First-principles data

unterminated 4H-SiC(11-20) surface, surface C atom (bonded to 3 Si, and to Si of the adsorbate; level with the adsorbate-free surface's top heavy atom) beside reacted SiH2Cl2 (split into ClH2Si (on C and Si) and Cl (on Si)), coverage 0.93 per nm² / PBEsol ΔSCF on r²SCAN+rVV10 geometries (remark: its lab check passed, but had no case like this; other products may be lower) / BE(C 1s) relative to E_vac of the surface prior to adsorption (single-line experimental calibration) 289.05 eV / E_B(C 1s) − E_B(substrate C 1s) 0.94 eV
first transition state in the aqueous cleavage of the Si-Si bond of SiF-Si at a corner of a ten-atom cage cut from silicon and capped with H, as on a (111) face (a cluster model of silicon) by F⁻ with NH4⁺, 3 further explicit waters, etchant at 1 mol/L, its parts already together, associative path; at this point: Si-F forms / B3LYP-D4/C-PCM / d(Si–Si) for the bond to the leaving group 2.350 angstrom / magnitude of the imaginary wavenumber 91 cm^-1 / length of the partially formed Si-F bond 2.126 angstrom / ∠(forming bond, bond to LG) 85 deg
amorphous InGaZnO_x (In/Ga/Zn molar ratio 2/3/1), O atom (bonded to 2 In, 1 Ga and 1 Zn; to 2 In and 1 Ga without the defect; 1.69 Å from the defect) at an O vacancy holding one H (charge -1; as H on metal; the missing O was bonded to 2 In, 1 Ga and 1 Zn; nearest metals In at 2.1 Å, Zn at 2.1 Å, Ga at 2.3 Å, In at 2.9 Å and Ga at 3.4 Å) / LAK on r²SCAN geometries (remark: such values missed their lab check; a learned potential made the glass; it may ionize in a larger cell; metals trap two of the electrons, and in HSE06 such forms are almost never as stable as charge +1) / ¹⁷O quadrupolar coupling constant C_Q 3.25 MHz
an N vacancy with added H and F near the interface of Si3N4 on the polar faces of GaN, 1.2 Å into the amorphous Si3N4 from interface 1, the Ga face, (0001), of GaN against Si3N4 / HSE06 (remark: one site in one model; not checked against measurements) / binding energy (positive if bound) relative to a free H atom and a free F atom (Fermi level at the CBM of GaN) 7.06 eV